Simulation summary

Cs2RbRhO6 (Fm-3m) by DFT-LDA => mean atomic volume 17.6 Å3/atom
Rh3 V1 (P63/mmc, no. 194) by revTPSS => calculated electronic band gap 0.00 eV